First-principles data

At the vdW-DF-cx level, Zr substituting for Hf in C15 HfZn2 in Fd-3m (1 in 8) (remark: doubtful: it includes the strain energy of another functional's geometry) shows a substitution energy of -0.19 eV. According to PBE0@PBE, the (1 0 0) surface plane of orthorhombic ordered Si0.5Ge0.5O2 in Cmmm, No. 65 (slab thickness = 12.3 Å) has an electron affinity χ of 4.78 eV. At the DFT-PBE level, a (010)-cut slab of ordered Sr0.5Ca0.5H2 (about 14 Å thick, orientation given in the ordered crystal's axes, with chlorine in place of the outermost hydrogen) shows an electron affinity χ of 2.49 eV. At the DFT (LDA) level, the (10-10) surface plane of trigonal Sn3SeTe2 in P-3m1, No. 164 (slab thickness = 7.6 Å) (remark: doubtful: it includes the strain energy of another functional's geometry) shows a surface energy γ of 0.47 J/m².